Computed values

(H$_3$O)LiSO$_4$ [Pna2$_1$] by r2SCAN → vibrational free energy at 50 K 155 meV per atom, vibrational free energy at 100 K 154 meV per atom, vibrational free energy at 200 K 148 meV per atom, vibrational free energy at 298 K 136 meV per atom, vibrational free energy at 600 K 76 meV per atom, vibrational free energy at 1000 K -46 meV per atom